Formula  Case  Method  Remark  Absolute vacuum-level difference between the two surfaces [eV]
substrate-free Hf0.5Zr0.5O2 film 6 cation layers thick, cut parallel to the (001) plane of the non-polar Pbcn crystal  Miller indices referred to a 5.0 × 5.7 × 5.2 Å cell, alternating Hf and Zr planes, 1 H2O adsorbed per 28 Å² cell on each surface  LDA on r²SCAN+rVV10 geometries  not checked against measurements; sensitive to the arrangement of H  0.00